crystal & system & theory & remark & initial-state O 1s binding-energy shift (relative to its element's mean in the defect-free film) [eV] & initial-state O 1s binding-energy shift (relative to the same atom without the defect) [eV] \\
\hline
amorphous InGaZnO$_{4}$ quenched at 270 K/ps & O atom (bonded to 1 Ga and 3 Zn; 3.07 Å from the defect) at an O vacancy (charge 0; the missing O was bonded to 2 In and 2 Zn; nearest metals Zn at 1.7 Å, In at 1.9 Å, In at 2.1 Å, Zn at 2.6 Å and Zn at 3.2 Å) & r2SCAN & not checked against measurements; a learned potential made the glass; with the core hole its sign may differ & 0.33 & 0.00 \\